DFT results

a-In-Zn-O (cation ratio In:Zn = 1:1), In atom (bonded to 6 O; 2.78 Å from the defect) at an O vacancy holding one H (charge +1; as H on metal; the missing O was bonded to 4 In; nearest metals In at 2.1 Å, In at 2.2 Å, In at 2.8 Å, Zn at 3.2 Å and In at 3.2 Å) by r²SCAN (remark: not checked against measurements; a learned potential made the glass; includes a lasting rearrangement of the glass; without the cell's charged background, about 0.2 eV higher per unit of positive charge; with the core hole its sign may differ) => In 1s XPS binding energy shift (initial-state approximation) referenced to the mean of all In sites in the defect-free film 0.07 eV, initial-state contribution to the In 1s binding energy shift, referenced to the same atom with no defect present 0.11 eV
bare Ru(0001), reaction Hf(NO3)4 → HfN4O12* (with its ring open) at a full inhibitor layer of acetic acid (bound by AcOH → C2H3O2* + ½ H2; 7.6 per nm²), 1.57 nm² cell by r2SCAN+rVV10 (remark: not checked against measurements; an inhibitor lifts off the surface, over an unknown barrier; includes a rearrangement of the surface; the adsorbed precursor is ionized, so this holds only at about one per cell; the inhibitors move aside, over an unknown barrier) => activation energy from the adsorbed state 0.52 eV
hydrogenated silicon-rich silicon nitride (SRN, a-SiN:H, H atomic fraction 13%) represented by Si$_{52}$N$_{56}$H$_{16}$, reaction Si-H + H2O → Si-OH + H2 of one molecule with one Si-H bond, at one 1.49 Å bond picked as typical, with the attacked Si bonded to 1 H, 1 N and 2 Si, and the leaving H to 1 Si by PBE0-D3(BJ) on r2SCAN+rVV10 geometries (remark: the glass is a bond-switching model) => calculated zone-centre energy gap of the cell prior to the molecule's arrival 4.08 eV, calculated reactant-state energy gap of the cell at the Gamma point (molecule alongside) 4.09 eV, calculated zone-center band gap of the transition-state supercell 4.00 eV, calculated product-state energy gap of the cell at the Gamma point 4.06 eV
[In(H$_2$O)$_6$]³⁺(aq) + C$_3$H$_2$O$_4$²⁻(aq) ⇌ [In(C$_3$H$_2$O$_4$)(H$_2$O)$_4$]⁺(aq) + 2 H$_2$O, ligand, in any protonation state: malonate by ωB97M-V/SMD//B3LYP-D4 with no outer waters (remark: this method missed its lab check; the method's mean absolute error on like measurements is 8.1 log units) => log K for binding at 25 °C 20.6, standard Gibbs free energy change for the reaction at 25 °C -117.6 kJ mol⁻¹
amorphous InGaZnO$_4$ with one O atom replaced by F, O site coordinated by one Zn (1.97 Å), one Ga (2.01 Å) and two In (2.11, 2.54 Å) in the pristine host, Fermi level at CBM, relative to ½F$_2$ and ½O$_2$ by HSE06 (relaxed in HSE06) (remark: a learned potential made the glass; not checked against measurements; one site in one model; includes a lasting rearrangement of the glass; a lower form of another sort isn't counted) => E^f (q = -1) 0.47 eV
hydroxylated rutile SnO2(110), with 4.7 terminal OH and 4.7 bridging OH per nm², after replacing 7.0 OH per nm² by F, reaction OH(surface) + HF(g) → F(surface) + H2O(g), 1.29 nm² slab cell by RPBE//r2SCAN+rVV10 (remark: not checked against measurements; sensitive to the slab's thickness) => coverage-averaged reaction energy, 0 → this coverage -0.19 eV, average reaction energy from 4.7 per nm² to this coverage 0.06 eV
amorphous multicomponent oxide with In, Ga and Zn cations in a mole ratio of 5:1:6, O atom (neighbours Zn at 1.87 Å (which has 4 O), In at 2.03 Å (5 O), In at 2.14 Å (6 O); 2.9 Å from the defect) at an O vacancy (charge +2; the missing O was bonded to 2 In and 1 Ga; nearest metals In at 2.2 Å, Ga at 2.5 Å, Zn at 3.2 Å, Zn at 3.3 Å and In at 3.3 Å) by r2SCAN with a full core hole (remark: such values missed their lab check; a learned potential made the glass; includes a lasting rearrangement of the glass) => O K-edge onset energy relative to that of the same atom in the defect-free cell -0.41 eV, O K-edge XAS centroid shift vs. the same atom in the defect-free structure 0.15 eV
the gas-phase reaction SiCl4(AsH3) → SiCl4 + AsH3 by ωB97M(2)//PBE0-D3(BJ) (remark: not checked against measurements; a ligand is only loosely held) => bond dissociation enthalpy at 298 K 2.2 kJ mol⁻¹